Simulation summary

- AgIn2 (space group Fm-3m): AM05 calculated band gap 0.0 eV; vs experimental value: AgIn2 (C16, I4/mcm): band gap = 0 eV (a metal, no gap)
- AlTaO$_{4}$ (space group I4$_{1}$md): PBE hole conductivity effective mass (directional harmonic mean) 1.877 m0
- WGeSiO$_{6}$ (space group P2): PBEsol average volume per atom 16 Å³ per atom
- BaK$_{3}$ (space group Fm-3m): PBE (remark: doubtful) average Fermi velocity 4.546 10⁵ m/s